Computed values

At the r2SCAN+rVV10 level, Na3 Np1 Se8 Y3 in R-3m shows an electron mass m* in the basal (ab) plane of 2.9 mₑ.

According to r²SCAN, Ba2 Nb1 O6 Sb1 in Pmmn has an electron m* (∥ b) of 0.52 mₑ, an effective mass of electrons along the crystallographic c axis of 1.4 mₑ and an electron effective mass along the a axis of 2.9 mₑ.

According to r²SCAN, O12 Ra3 Sr1 W2 Zn2 in R3m has an electron mass m* in the basal (ab) plane of 1.6 mₑ and an effective mass of electrons along the crystallographic c axis of 1.6 mₑ.

According to r2SCAN+U, Cr1 O10 Si4 Zn1 in P4/ncc has an electron mass m* in the basal (ab) plane of 0.58 mₑ and an effective mass of electrons along the crystallographic c axis of 0.53 mₑ.